Calculations on the reactant complex of the gas-phase oxidative addition Pt(CH3)2(CO) + CH3CH2I → Pt(C2H5)(CH3)2I(CO) (singlet) with ωB97X-D3(BJ) yield a C-I internuclear distance for the bond broken in going from reactants to products of 2.13 Å, a Mayer bond order of the reaction's scissile C–I bond of 1.01, a d(Pt–C) for the bond formed by the reaction of 3.66 Å, a Mayer bond order for the platinum–carbon bond established in the course of the reaction of 0.00, a d(Pt–I) for the bond formed by the reaction of 2.68 Å and a Mayer bond order for the platinum–iodine bond established in the course of the reaction of 0.40.